Simulation summary

r2SCAN run on HfO2 (Pca21), Ti migration by the interstitial mechanism, polar orthorhombic, charge +4 finished: migration energy along [0 0 1] = 2.52 eV, activation barrier for migration along the (0 1 0) plane (upper bound) = 3.26 eV, activation barrier for 3D migration (upper bound) = 3.67 eV
r2SCAN run on 3C-silicon carbide, diffusion of the Te_Si-Vac_Si complex, q=+1, unpaired electrons: 1 finished: 3D migration energy barrier E_m = 5.67 eV, energy of the highest saddle point for an impurity jump = 4.69 eV